With r2SCAN meta-GGA, we obtain for an Au2LuS2ScSe2(110) slab [#26] a surface energy of 0.48 J/m2.

Calculations on an As3Sb4Se(10-1) slab [#6] with r²SCAN+rVV10 yield a surface energy of 0.34 J/m2.

Calculations on a BBeRuY(100) slab [#33] with r2SCAN meta-GGA yield a surface energy of 2.18 J/m2.

With r2SCAN meta-GGA, we obtain for the (11-20) surface of MgZn2O3 [P63mc] a surface energy of 1.28 J/m2.

Calculations on a BNb2Ru6(111) slab [#225] with r2SCAN meta-GGA yield a surface energy of 2.85 J/m2.

With r2SCAN meta-GGA, we obtain for a tricopper arsenide(001) slab [#59] a surface energy of 0.62 J/m2.

Calculations on a lithium nickel phosphate(010) slab [#74] with r²SCAN+U yield a surface energy of 1.17 J/m2.

Calculations on an AgInMg2Se4(31-1) slab [#8] with r²SCAN+rVV10 yield a surface energy of 0.55 J/m2.

Calculations on an AlBi12O20(111) slab [#197] with r2SCAN meta-GGA yield a surface energy of 0.45 J/m2.

With r2SCAN meta-GGA, we obtain for a Ru4ScZr3(110) slab [#229] a surface energy of 2.38 J/m2.

With r2SCAN meta-GGA, we obtain for a Ba4Bi2Cd2O12(001) slab [#1] (remark: may be polar) a surface energy of 0.53 J/m2.

Calculations on a molybdenum monoxide(101) slab [#131] with r²SCAN+U yield a surface energy of 1.15 J/m2.

Calculations on the (011) surface of LiAlGe6 [P-1] with r²SCAN+rVV10 yield a surface energy of 1.06 J/m2.

With r2SCAN meta-GGA, we obtain for the (131) surface of Dy4MgAl3B16 [Pmm2] a surface energy of 2.08 J/m2.

Calculations on the (21-1) surface of Ga3OCl5 [P-1] with r²SCAN+rVV10 (remark: perhaps lowered by a distortion) yield a surface energy of 0.15 J/m2.

Calculations on the (0001) surface of ternary skutterudite Ge3Ir2Se3 [R-3] with r2SCAN meta-GGA yield a surface energy of 1.04 J/m2.

Calculations on a La6Ni6P16S(01-12) slab [#160] (spin-paired calculation) with r2SCAN meta-GGA yield a surface energy of 1.11 J/m2.

With r2SCAN meta-GGA, we obtain for a GeRuTi(10-11) slab [#189] a surface energy of 1.82 J/m2.

With r²SCAN+rVV10, we obtain for an ordered K0.5Na0.5AlSb4(10-3) slab [#11] (remark: perhaps lowered by a distortion) a surface energy of 0.58 J/m2.

With r2SCAN meta-GGA, we obtain for the (01-12) surface of Co4Ga2O9 [P-3c1] (no spin) a surface energy of 1.68 J/m2.

With r2SCAN meta-GGA, we obtain for a Hf2N4Zr(100) slab [#227] (remark: may be polar) a surface energy of 2.31 J/m2.

Calculations on the (110) surface of Ag2BiNi2V3O12 [I41/acd] with r²SCAN+U yield a surface energy of 0.81 J/m2.

Calculations on an In2Ir4Nb3Sb3(211) slab [#215] with r²SCAN+rVV10 (remark: may be polar) yield a surface energy of 2.06 J/m2.

With r2SCAN meta-GGA, we obtain for an AlReSi(101) slab [#107] (remark: may be polar) a surface energy of 2.74 J/m2.

With r²SCAN+rVV10, we obtain for an AlBiMg2Te2(11-20) slab [#156] a surface energy of 0.51 J/m2.

With r2SCAN meta-GGA, we obtain for the (0001) surface of MgAl4Ti5N10 [P3m1] a surface energy of 2.15 J/m2.

Calculations on the (11-23) surface of TiTaRe2 [R-3m] with r2SCAN meta-GGA yield a surface energy of 3.54 J/m2.

With r2SCAN meta-GGA, we obtain for the (111) surface of Sr2Al3 [Fdd2] a surface energy of 0.70 J/m2.

With r2SCAN meta-GGA, we obtain for a B6CuSe2(010) slab [#15] (remark: may be polar) a surface energy of 0.46 J/m2.

With DFT (PBEsol), we obtain for a SiTc2V(103) slab [#123] a surface energy of 2.84 J/m2.

With DFT (PBEsol), we obtain for an InReSc2Ti2(111) slab [#123] a surface energy of 1.67 J/m2.

With r2SCAN meta-GGA, we obtain for a GeNi3(20-21) slab [#194] (spin-paired calculation) a surface energy of 1.96 J/m2.